First-principles data

Compound  System  Method  RPBE adsorption energy of C [eV]  RPBE adsorption energy of O [eV]  Carbon adsorption energy minus oxygen adsorption energy calculated with the RPBE functional [eV]
(112)-oriented CaBe2Ge2-type LaNi₂As₂ surface  slab: large  RPBE  2.48  -0.20  2.68